crystal	case	theory	remark	result
amorphous InGaZnO4 of low density (5.53 g/cm³)	O atom (bonded to 1 In and 2 Ga; 2.21 Å from the defect) at interstitial H (charge +1; as a hydroxyl; nearest metals Ga at 2.3 Å, Zn at 2.6 Å, Zn at 2.7 Å, Ga at 2.9 Å and In at 3.1 Å)	HSE06 on r2SCAN geometries	such values missed their lab check; a learned potential made the glass	electric quadrupole coupling constant C_Q of the O-17 nucleus 5.09 MHz
amorphous 10:1:1 indium-gallium-zinc oxide	O atom (neighbours In at 2.07 Å (which has 5 O), In at 2.19 Å (5 O), In at 2.29 Å (5 O), In at 2.43 Å (6 O); 3.05 Å from the defect) at an O vacancy holding one H (charge -1; as H on metal; the missing O was bonded to 4 In; nearest metals In at 1.7 Å, In at 1.9 Å, In at 2.2 Å, In at 3.1 Å and In at 3.7 Å)	LAK on r2SCAN geometries	such values missed their lab check; a learned potential made the glass; it may ionize in a larger cell; metals trap two of the electrons, and in HSE06 such forms are almost never as stable as charge +1	electric quadrupole coupling constant C_Q of the O-17 nucleus 2.62 MHz; electric-field-gradient (EFG) asymmetry η 0.66
amorphous In-Zn oxide (In:Zn = 1:3)	O atom (bonded to 3 In; to 4 In without the defect; 2.87 Å from the defect) at an O vacancy (charge 0; the missing O was bonded to 2 In and 2 Zn; nearest metals Zn at 1.6 Å, In at 2.0 Å, Zn at 2.2 Å, In at 2.6 Å and Zn at 2.7 Å)	HSE06 on r2SCAN geometries	such values missed their lab check; a learned potential made the glass; it may ionize in a larger cell	electric quadrupole coupling constant C_Q of the O-17 nucleus 4.66 MHz
amorphous 1:1:4 indium-gallium-zinc oxide	O atom (bonded to 1 In, 1 Ga and 1 Zn; 3.45 Å from the defect) at interstitial H (charge -1; as a hydroxyl; nearest metals Zn at 2.5 Å, Zn at 2.6 Å, In at 2.7 Å, In at 2.8 Å and Zn at 2.9 Å)	HSE06 on r2SCAN geometries	such values missed their lab check; a learned potential made the glass; it may ionize in a larger cell; metals trap two of the electrons, and in HSE06 such forms are almost never as stable as charge +1	electric quadrupole coupling constant C_Q of the O-17 nucleus -4.27 MHz
amorphous indium-gallium oxide (1:1 In:Ga)	O atom (bonded to 2 In and 1 Ga at 1.94 to 2.03 Å), undefected host, quenched structure no. 3	DFT (r2SCAN)	such values missed their lab check; a learned potential made the glass	electric quadrupole coupling constant C_Q of the O-17 nucleus 5.63 MHz; electric-field-gradient (EFG) asymmetry η 0.12
amorphous indium-gallium oxide (1:2 In:Ga)	O atom (bonded to 1 In and 2 Ga; 2.85 Å from the defect) at interstitial H (charge -1; as H on metal; nearest metals In at 1.8 Å, Ga at 2.1 Å, Ga at 3.1 Å, Ga at 3.4 Å and Ga at 3.7 Å)	LAK on r2SCAN geometries	such values missed their lab check; a learned potential made the glass; usually not the lowest form at this charge	electric quadrupole coupling constant C_Q of the O-17 nucleus 5.91 MHz
amorphous 4:2:3 indium-gallium-zinc oxide	O atom (bonded to 2 In and 2 Zn; 3.04 Å from the defect) at an O vacancy holding two H (charge 0; as two H on metals; the missing O was bonded to 2 In and 2 Ga; nearest metals Ga at 1.7 Å, Ga at 2.2 Å, In at 2.4 Å, In at 2.4 Å and Zn at 3.6 Å)	LAK on r2SCAN geometries	such values missed their lab check; a learned potential made the glass	electric quadrupole coupling constant C_Q of the O-17 nucleus -1.66 MHz
amorphous In-Ga-Zn oxide (In:Ga:Zn = 3:1:2)	O atom (bonded to 1 In and 2 Ga; 2.91 Å from the defect) at an O vacancy (charge 0; the missing O was bonded to 2 In and 1 Ga; nearest metals Ga at 1.5 Å, In at 1.8 Å, In at 2.5 Å, Ga at 3.4 Å and Zn at 3.5 Å)	HSE06 on r2SCAN geometries	such values missed their lab check; a learned potential made the glass	electric quadrupole coupling constant C_Q of the O-17 nucleus 5.12 MHz